First-principles data

Q: What does r2SCAN give for amorphous SiO₂/predominantly crystalline HfO₂ with an oxide layer of 75% phosphorus and 25% aluminum (remark: a learned potential made the glass)?
A: The gate threshold voltage shift is -0.291 V, the increase in total thickness (Δd) is 3.415 Å and the ΔE per cation vs. crystalline oxide is -0.634 eV.